Simulation summary

Mg2Zn3O5 in Imm2 (+1.5% biaxial strain in the (010) plane) was studied in HSE06@PBE, where its computed band gap equals 3.18 eV. Measurements on Zn0.6Mg0.4O (alloy, wurtzite, P63mc) find an optical gap of 4.35 eV (film, 298 K, direct-gap plot, excitonic edge, barrier layer, optical transmittance).
Within PBE+D3(BJ), Hg2Sb2Te5 in P-3m1 (biaxially strained by +2% in the (0001) plane) is found to have a computed band gap of 0.00 eV.